Calculated properties

Task: estimate the rev-vdW-DF2 result for N2H4 on Ir(111) in the presence of preadsorbed Cp (1.9 × 10¹⁴ cm⁻²) (slab area 1.61 × 10⁻¹⁴ cm² per cell) (remark: the layer has a lower arrangement that the search missed).
Answer: net adsorbate charge (Bader partitioning of the electron density) 0.19 e, adsorption-induced work function shift Δφ -0.11 eV and wavenumber of the stiffest harmonic adsorbate mode 3374 1/cm

Task: estimate the rev-vdW-DF2 result for SiH4 adsorbed on F-precovered Ru(0001) with 11.8 F atoms per nm² (slab area 1.02 × 10⁻¹⁴ cm² per cell).
Answer: net adsorbate charge (Bader partitioning of the electron density) 0.48 e, adsorption-induced work function shift Δφ -0.22 eV and wavenumber of the stiffest harmonic adsorbate mode 2201 1/cm

Task: estimate the rev-vdW-DF2 result for SiHOCH(CH3)2 adsorbed on Si/Ti-terminated Ti5Si3(0001) (remark: the program warned about an electronic state).
Answer: net adsorbate charge (Bader partitioning of the electron density) -0.87 e, change in work function due to adsorption of one adsorbate per 1.44 nm² -0.35 eV and wavenumber of the stiffest harmonic adsorbate mode 3024 1/cm

Task: estimate the rev-vdW-DF2 result for RuF5 adsorbed on an aluminum-terminated RuAl(100) slab precovered with 14.9 hydrogen atoms per nm² (slab area 1.07 × 10⁻¹⁴ cm² per cell) (remark: the layer rearranges into a higher form than its reference, and a lower one may exist).
Answer: net adsorbate charge (Bader partitioning of the electron density) -2.93 e, adsorption-induced work function shift Δφ 1.09 eV and wavenumber of the stiffest harmonic adsorbate mode 596 1/cm